Calculated properties

Formula & Symmetry & Case & Theory & Remark & Result \\
\hline
1T-silicon ditelluride & P$\bar{3}$m1, #164 & -1% [11$\bar{2}$0] uniaxial strain & BEEF-vdW & - & lowest optical phonon at the zone centre (negative if imaginary) 77.70 cm⁻¹ \\
Au$_{3}$Rb$_{2}$CsP$_{2}$ & R$\bar{3}$m, #166 & - & GW (G₀W₀@r2SCAN) & - & calculated band gap 1.93 eV \\
RuY$_{2}$LiO$_{6}$ & P2$_{1}$/c, #14 & - & SevenNet-l3i5 (machine-learned potential) & not the ground state & bulk modulus 116 GPa \\
NaSbS & P2$_{1}$/m, #11 & - & r²SCAN & - & mean distance from the Na site to its 4 nearest neighbours 2.755 Å \\
AlTiN$_{2}$ & P4/mmm, #123 & - & LDA & - & longitudinal speed of sound in a polycrystal 10.74 km/s; transverse speed of sound in a polycrystal 6.493 km/s; elastic Debye temperature 1037 K \\
Cu$_{2}$Ir & P$\bar{6}$2m, #189 & - & MACE-MPA-0 (machine-learned potential) & - & elastic constant C44 10.22 GPa; Poisson's ratio (Hill average) 0.432 \\
Zr4PdAg & Cmmm & - & rev-vdW-DF2 & - & volume 20.6 Å³/atom \\
RbNa$_{2}$PS$_{4}$ & I$\bar{4}$2m, #121 & - & DD-r2SCANH & - & calculated smallest direct gap 5.040 eV \\
BaLaSc2O6 & Fm-3m & - & LDA & - & density of states within about 0.2 eV of the Fermi level 0.754 states/eV per atom \\
AgPdN$_{2}$ & R$\bar{3}$m, #166 & - & r²SCAN & - & calculated band gap 0.00 eV \\
Y$_{4}$Si$_{2}$N & I4/mmm, #139 & - & GGA-PBEsol & - & formation energy -0.98 eV/atom \\
Ca6Ge2O & Fm-3m & - & SG4 & - & calculated smallest direct gap 0.279 eV \\